[HSE06 on r²SCAN geometries] amorphous InGaZnO₄, In atom (neighbours O at 2.07, 2.12, 2.19, 2.23 and 2.35 Å; H at 1.91 Å; nearest metal Zn at 2.96 Å; 1.91 Å from the defect) at interstitial H (charge 0; as H on metal; nearest metals Zn at 1.7 Å, In at 1.9 Å, Ga at 2.8 Å, Zn at 2.8 Å and In at 2.9 Å) (remark: a learned potential made the glass; the structure isn't a minimum in HSE06; this method's Ga and In couplings were 30 to 70% too small in two measured radicals; the isotropic part lacks core polarization; this form is never the stable one in HSE06): isotropic ¹¹⁵In hyperfine coupling = -144 MHz, principal ¹¹⁵In hyperfine value (smallest in size) = -93.0 MHz, principal ¹¹⁵In hyperfine value (middle in size) = -164 MHz, principal ¹¹⁵In hyperfine value (largest in size) = -173 MHz
[r²SCAN+rVV10] model SiOCH: methylated a-SiO₂, 2.8 Si-CH₃ nm⁻², 1.4 OH nm⁻², full inhibitor layer of dichlorodimethylsilane (bound by SiMe2Cl2 + H* → SiC2H6Cl* + HCl), grafting density 0.7 molecules/nm², 1.45 nm² simulation cell (remark: another form might fill its gaps; one patch of a glass that a learned potential made; the slab may have a lower form; this layer may not form): fraction of the surface covered by the molecules' van der Waals spheres = 0.22, diameter of the widest opening = 10.3 Å, mean height of the molecules' top atoms above the surface = 3.2 Å
[r²SCAN ΔSCF] MgO (magnesia), Ge-for-Mg substitution, charge 0, atom: Mg with 6 O at 2.01 to 2.11 Å, 4.3 Å from the defect (remark: such values missed their lab check, which had only other elements; the frozen core may make Mg's shifts 10 to 20% too large): core-level Mg 2p binding-energy shift (relative to the perfect crystal) = -0.24 eV, initial-state part of the Mg 2p shift (relative to the perfect crystal) = -0.15 eV, final-state (screening) part of the Mg 2p shift (relative to the perfect crystal) = -0.09 eV
[r²SCAN+rVV10] a-HfO₂ slab with 6.7 surface OH per nm², trimethoxy(phenyl)silane adsorbed, lateral cell area: 1.19 nm² (remark: includes a surface proton's move; one patch of a glass that a learned potential made): change in the cell's dipole moment on adsorption (positive if its positive end points outward) = 0.16 e Å, zero-point correction to the adsorption energy = 0.07 eV, harmonic entropy of adsorption (250 °C, 1 bar) = -263 J/(mol K)
[rev-vdW-DF2] Sn_Si in IrSi(011) (Si-terminated, top-plane site), b < a < c setting (remark: this method missed its lab check on pure metals; reference state: a whole plane shifted sideways, so it may depend on the slab's size): segregation energy (from the like site 4.5 Å deep, negative if this site is favored) = -1.26 eV
[r²SCAN on r²SCAN+rVV10 geometries] clean Mo(110) surface, C atom (in C5H13O2Si; bonded to 2 H, C and Si) of reacted Si(nPr)(OMe)3 (split into C5H13O2Si (on Mo) and CH3O (on Mo)), surface coverage 0.65 nm⁻² (remark: other products may be lower): Bader charge of C (ground state) = -0.76 e, Bader charge of C (with the core hole, counting its charge) = -1.37 e, adsorbate's gain of Bader electrons with the core hole (which overstates the charge transfer) = 0.60
[HSE06 on r²SCAN+rVV10 geometries] layered hexagonal ZnO doped with 33.3 cat% Mg, held flat, wz (0001) in-plane lattice, ε∥ = +3%, 1 SQS, Zn₃₂Mg₁₆O₄₈ (remark: not checked against measurements): highest filled level relative to the wurtzite film's (aligned at the anions) = 0.22 eV, lowest empty level relative to the wurtzite film's (aligned at the anions) = 0.44 eV
[RPBE//r²SCAN+rVV10] Ru(0001) with 1.0×10¹⁴ cm⁻² F adsorbed on the terrace, etch step *RuOF2 + *F → RuOF3(g) (the Ru is an adatom, and takes F from the terrace), lateral cell area of 1.01 nm² (remark: not checked against measurements; the open-shell product is less sure): overall barrier (largest rise from any state to a later one, desorption included) = 3.17 eV